Calculated properties

PET-MAD-S 1.6 (machine-learned potential) predicts that the PdIrSi2 (010) surface in Pmc21 (12.1 Å film) has a surface energy of 2.13 J/m2.